Calculated properties

r2SCAN run on Au, (001) surface slab, film thickness ~12 Å finished: work function = 4.90 eV
PBEsol run on CsCl-type AlPd (110), thickness t = 6.5 Å finished: work function = 4.77 eV